Task: estimate the DD-r2SCAN result for Mn on Mg's site in MgO (space group Fm-3m) (in its lowest form at each charge) (remark: the supercell may bias an open shell's anisotropy; not checked against measurements).
Answer: strain derivative of the formation energy in charge state 0 under tensile biaxial strain in the (001) plane -61 meV/% and strain derivative of the defect formation energy under uniaxial tension along [110], charge state 0 -29 meV/%

Task: estimate the HSE result for interstitial C in diamond cubic Si (space group Fd-3m) (charge +1, spin 1/2, about C2v symmetry, nucleus: Si with 4 Si at 2.34 to 2.36 Å, 3.29 Å from the atom with the most spin, mean of 4 alike) (remark: the isotropic part lacks core polarization).
Answer: A_iso(²⁹Si) -26.5 MHz and ²⁹Si anisotropic hyperfine parameter b (with A∥ = a + 2b) -4.96 MHz

Q: What does r2SCAN + transition-state theory with r2SCAN vibrations give for an adsorbed Ta atom on the Si termination of C40 TaSi2(10-11) (surface atoms displaced to the lowest-energy structure found in the as-cut cell) (remark: this method missed its lab check on pure metals' adatoms; its lowest form is Ta on Si's site plus Si adatom; a lower path may exist)?
A: The lg D_defect (D in cm²/s, 300 °C, ⊥ [010]) is -16.2, the log₁₀ δD (surface mass transport, cm³/s, 100 °C, across [010], stoichiometric) is -51.8, the log₁₀ δD (surface mass transport, cm³/s, 300 °C, across [010], stoichiometric) is -36.8 and the log₁₀ δD (surface mass transport, cm³/s, 400 °C, across [010], stoichiometric) is -32.7.

Q: What does r2SCAN on HSE06 geometries give for Au on Si's site in beta-Si3N4 (space group P63/m) (charge 0, spin 1/2, about C1 symmetry, nucleus: Si with 4 N at 1.69 to 1.74 Å, 1.69 Å from the atom with the most spin, the higher in isotropic coupling's size of 2 such) (remark: the ground state is unsure; the isotropic part lacks core polarization)?
A: The A_iso(²⁹Si) is 13.9 MHz and the ²⁹Si anisotropic hyperfine parameter b (with A∥ = a + 2b) is -1.24 MHz.

Q: What does binary-encounter-Bethe (BEB) theory on Hartree-Fock orbitals with an ωB97M-V threshold give for gaseous ReO2F (name: fluorodioxorhenium) (remark: not checked against measurements; Hartree-Fock's electronic state may differ from DFT's)?
A: The electron collisional ionisation rate coefficient in a Maxwellian plasma with kT_e = 2 eV is 8.5e-17 m³/s, the electron collisional ionisation rate coefficient in a Maxwellian plasma with kT_e = 3 eV is 7.9e-16 m³/s, the electron collisional ionisation rate coefficient in a Maxwellian plasma with kT_e = 5 eV is 6.1e-15 m³/s and the electron collisional ionisation rate coefficient in a Maxwellian plasma with kT_e = 10 eV is 3.8e-14 m³/s.

Task: estimate the B3LYP-D4/C-PCM result for the third transition state in the aqueous cleavage of the Si-O bond of Si(OH)2F-OSi(OH)3 (a cluster model of SiO2) by HF with acetic acid (3 further explicit waters, etchant at 1 mol/L, its parts already together, associative path; at this point: Si-O breaks).
Answer: distance between the central Si and the leaving O 2.196 angstrom and unsigned wavenumber of the imaginary mode 101 cm-1

Q: What does HSE06 on r2SCAN+rVV10 geometries give for 2H-WSe2 (P63/mmc) containing 2.0×10²¹ cm⁻³ substitutional Ta_W defects (12.5% of W sites) (bulk layered compound, periodic impurities in the neutral charge state, lattice vectors from r2SCAN+rVV10 before doping, SOC off) (remark: not checked against measurements)?
A: The minority-spin VB edge shift (doped − undoped), lowest split level is -0.863 eV, the spectral weight of the lowest VBM-derived level (minority spin) is 8 %, the shift of the second-lowest minority-spin VBM-derived level upon doping is 0.349 eV and the spectral weight of the second-lowest VBM-derived level (minority spin) is 91 %.

Q: What does GGA-PBEsol give for the Σ7 (321) symmetric tilt boundary about [-111] in CsCl-type RuAl with chlorine in place of ruthenium (boundary loaded with 1.0 solute atoms per nm²) (remark: not checked against measurements)?
A: The segregation energy relative to the equivalent site in bulk RuAl (negative if bound), most stable site is -1.64 eV.

Q: What does rev-vdW-DF2 on r2SCAN+rVV10 geometries give for the reaction Al-N + H2O → Al-OH + H-N of one molecule with one Al-N bond in glassy Al3O3N (for a single site chosen for its low-energy transition state, bond length 1.87 Å, the Al under attack bound to 3 O and 1 N and the departing N to 4 Al, Al–N–Al angles to the bond 87°, 116° and 129°) (remark: barely checked against measurements; a learned potential made the glass; other bonds change too; probably about 0.2 eV too low, to judge by coupled cluster on molecules; the search is unsure in glasses with a metal; the attacked bond doesn't fully break)?
A: The E_TS (vs. free gas + empty glass) is 0.45 eV.

Task: estimate the ωB97M-V//ωB97X-D3(BJ) result for the gas-phase ion-pair formation e⁻ + Sn(tBu)(NMe2)3 → Sn(tBu)(NMe2)2⁺ + NMe2⁻ + e⁻ (remark: not checked against measurements).
Answer: thermochemical threshold E_th(0 K) 7.97 eV

Task: estimate the transition-state theory on r2SCAN+rVV10 result for the reaction MoOCl4 → MoOCl3* + Cl* at a full inhibitor layer of trimethoxy(propyl)silane (bound by Si(nPr)(OMe)3 → SiC5H13O2* + CH2O* + ½ H2; 2.0 per nm²) on pristine W(110) (lateral cell area 1.48 nm², under 10 Pa of gas) (remark: not checked against measurements; each molecule is taken to wait as the bound ion; the adsorbed precursor is ionized, so this holds only at about one per cell; the inhibitors move aside, over an unknown barrier; with estimated vibrations).
Answer: Arrhenius activation energy for reaction from the adsorbed state (400 °C) 0.50 eV, log10 of the first-order pre-exponential factor for reaction of the adsorbed species in s⁻¹ at 400 °C 11.8, log10[k(400 °C)/s⁻¹] for the adsorbed precursor state reacting 8.1 and log10 of the forward turnover frequency in s⁻¹ at 400 °C, neglecting the reverse reaction 4.1

Q: What does ωB97X-D3(BJ) give for the transition state (HfCl4 + Si(OCH3)(OSiH3)3 → Hf(OSi(OSiH3)3)Cl3 + CH3Cl, gas phase) (singlet path; second reactant: a molecular model of a methoxy group; surface modeled: silica) (remark: another of the model's groups binds in the highest saddle, which may lie too low)?
A: The imag. freq. (abs. value) is 579 cm-1, the d(Hf–O) of the additional bond between the reactants is 2.32 angstrom, the Hf-O Mayer bond order (extra bond between the reactants) is 0.29 and the Hirshfeld partial charge summed over the first reactant's atoms is -0.22 e.

Q: What does harmonic transition-state theory on optB88-vdW//rev-vdW-DF2 give for the reaction Rh(acac)(cod)* → Rh(acac)* + cod* on Rh(111) precovered with 3.8 NH per nm² (1.57 nm² cell, acac: acetylacetonate, cod: 1,5-cyclooctadiene) (remark: the same calculation in rev-vdW-DF2 missed its lab check on clean surfaces' barriers; DFT didn't follow the whole path; may be too fast, as any rise to the separated fragments isn't counted)?
A: The log10 k_fwd (s⁻¹) at 200 °C is -7.2, the log10 k_fwd (s⁻¹) at 300 °C is -3.4, the log10 k_fwd (s⁻¹) at 400 °C is -0.7 and the log10 of the reactive sticking coefficient at 300 °C, neglecting site blocking by the layer is -5.9.

Q: What does r²SCAN give for an O atom (bonded to 3 In; 2.93 Å from the defect) at an O vacancy holding one H (charge +1; as H on metal; the missing O was bonded to 3 In and 1 Zn; nearest metals In at 2.1 Å, In at 2.3 Å, Zn at 2.4 Å, In at 2.7 Å and Zn at 3.1 Å) in amorphous indium gallium zinc oxide with an atomic ratio of In:Ga:Zn = 4:2:3 (remark: such values missed their lab check; a learned potential made the glass)?
A: The ¹⁷O QCC (C_Q) is 4.93 MHz and the EFG asymmetry parameter η is 0.32.

Task: estimate the transition-state theory on RPBE//r2SCAN+rVV10 result for the reaction GeH4(g) → GeH3* + H* (dissociative adsorption) at two neighbouring rebonded atoms at a step's foot (bare Ge and bare Ge) on stepped Si(001)-(2×1) with rebonded SB steps, H-terminated except at the reaction site (surface cell area 4.73 nm²) (remark: r2SCAN+rVV10 missed its lab check on barriers).
Answer: log₁₀ of the rate of crossing the barrier from the gas, per free site, in s⁻¹, at p = 1 Torr and T = 400 °C 2.1, log₁₀ of the rate of crossing the barrier from the gas, per free site, in s⁻¹, at p = 1 Torr and T = 600 °C 2.3, log₁₀ of the rate of crossing the barrier from the gas, per free site, in s⁻¹, at p = 1 Torr and T = 800 °C 2.5 and log₁₀ of the rate of crossing the barrier from the gas, per free site, in s⁻¹, at p = 1 Torr and T = 1000 °C 2.7

Task: estimate the LDA result for Zn-doped rutile TiO2 with 1 Zn replacing Ti and 2 interstitial H per 8 formula units (lowest-energy arrangement identified, zero stress, space group Cm (No. 8), axes of the ideal rutile cell with a ≤ b) (remark: the same calculation in r2SCAN+rVV10 missed its lab check; undoped rutile TiO2 comes out much too soft).
Answer: frequency of the a-polarised soft phonon 210 cm-1, polar soft-mode frequency ω_SM along b 210 cm-1, frequency of the soft mode polarized along c 118 cm-1, soft-mode fraction of the ionic dielectric constant along a 0.42, relative weight of the soft mode in the phonon part of the permittivity (E ∥ b) 0.12 and fraction of the c-axis ionic permittivity due to the soft mode 0.19